First-principles data

| Formula | Case | Functional | Calculated energy band gap [eV] | experimental value |
|---|---|---|---|---|
| cubic ceria | +1.5% (111) biaxial strain | hybrid DFT (HSE06) | 3.55 | unstrained CeO2 (Fm-3m): band gap 3.19 eV |
| rock-salt zinc oxide | (001) biaxial strain, ε_∥ = +1%, ε_⊥ = 0 | GW (G₀W₀@PBE) | 1.97 | unstrained ZnO (wurtzite, P63mc): band gap 3.4 eV (300 K) |